Simulation summary

Compound  Symmetry  Functional  Calculated E$_{gap}$ with SO coupling [eV]
SrSnGe  P6$_3$/mmc  HSE  0.00
La$_4$AlSnO  Cmcm  r²SCAN  0.00